orthorhombic Si₂GeO₆ (C222), +1.6% biaxial (001) strain at constant perpendicular cell length by PET-OMat-S (machine-learned potential) -> energy relative to the unstrained cell 5.731 meV/atom, mean in-plane stress, positive in tension 3.771 GPa
Ni3Au3Sn2 (R-3m), +0.75% biaxial strain in the (11-20) plane by PET-OMat-S (machine-learned potential) -> energy relative to the unstrained cell 0.455 meV/atom, mean in-plane stress, positive in tension 0.546 GPa
monoclinic Cu₂SnS₃, under biaxial strain of -1.2% in the (001) plane by WC -> energy relative to the unstrained cell 2.411 meV/atom, mean in-plane stress, positive in tension -1.635 GPa
trigonal MgCdZnO₃ (P3m1), under biaxial strain of -3% in the (0001) plane by PET-OMat-S (machine-learned potential) -> energy relative to the unstrained cell 17.96 meV/atom, mean in-plane stress, positive in tension -8.893 GPa
W2MoSi6 (C222), +1% biaxial strain in the (100) plane by DFT (PBEsol) -> energy relative to the unstrained cell 4.214 meV/atom, mean in-plane stress, positive in tension 5.075 GPa
Mg3Zn5O8 (P3m1), +1% biaxial strain in the (11-20) plane by MACE-MPA-0+D3(BJ) (machine-learned potential) -> energy relative to the unstrained cell 1.348 meV/atom, mean in-plane stress, positive in tension 1.811 GPa
2H-WSe₂ (P6₃/mmc), ε_[1-100] = +0.8%, uniaxial by MACE-MPA-0+D3(BJ) (machine-learned potential) -> energy relative to the unstrained cell 0.752 meV/atom, uniaxial stress, positive in tension 1.433 GPa
orthorhombic Ag₅CuGaSn (Pmm2), +1.5% [100] uniaxial strain, lateral dimensions fixed by CHGNet 0.3.0 (machine-learned potential) -> energy relative to the unstrained cell 1.191 meV/atom, uniaxial stress, positive in tension 1.360 GPa
rhombohedral NiO (R-3m), ε_[0001] = -1.2%, uniaxial by MACE-MPA-0 (machine-learned potential) -> energy relative to the unstrained cell 1.243 meV/atom, uniaxial stress, positive in tension -3.373 GPa
MgS2 (R-3m), +4.5% shear strain between [0001] and [1-100] by DFT (PBE) -> energy relative to the unstrained cell 3.207 meV/atom, shear stress 1.059 GPa
monoclinic ordered NbAs₀.₅P₀.₅ (Pc), -1.5% [100] uniaxial strain, lateral dimensions fixed by r2SCAN meta-GGA -> energy relative to the unstrained cell 5.228 meV/atom, uniaxial stress, positive in tension -6.498 GPa
rock salt LaN, shear strain of +3% between the [110] and [001] directions by PET-OMat-S (machine-learned potential) -> energy relative to the unstrained cell 3.548 meV/atom, shear stress 2.013 GPa
trigonal In₃GaSe₃S (P3m1), under biaxial strain of -1.2% in the (0001) plane by vdW-DF-cx -> energy relative to the unstrained cell 1.832 meV/atom, mean in-plane stress, positive in tension -1.031 GPa
PbSiGe6 (Amm2), +0.8% uniaxial strain along [010] by PET-OMat-S (machine-learned potential) -> energy relative to the unstrained cell 0.448 meV/atom, uniaxial stress, positive in tension 0.679 GPa
double perovskite Cs₂NaInCl₆, +1.6% biaxial (001) strain at constant perpendicular cell length by optB88-vdW -> energy relative to the unstrained cell 2.695 meV/atom, mean in-plane stress, positive in tension 0.862 GPa
trigonal Hf₂ZrSe₆ (P-3m1), +2.4% biaxial (0001) strain at constant perpendicular cell length by PBE+D3(BJ) -> energy relative to the unstrained cell 11.34 meV/atom, mean in-plane stress, positive in tension 3.064 GPa